{"formula": "Cl⁻ production by DEA to gas-phase GeCl4(NH3) with GeCl3(NH3) as the neutral fragment", "xc": "r2SCAN-D4//ωB97X-D3(BJ)", "remark": "not checked against measurements", "thermochemical threshold Eth(0 K) [eV]": -0.31}
{"formula": "gas-phase dissociative electron attachment e⁻ + TiCl3(NEt2) → TiCl2(NEt2) + Cl⁻", "xc": "r2SCAN-D4//ωB97X-D3(BJ)", "remark": "not checked against measurements", "thermochemical threshold Eth(0 K) [eV]": 0.85}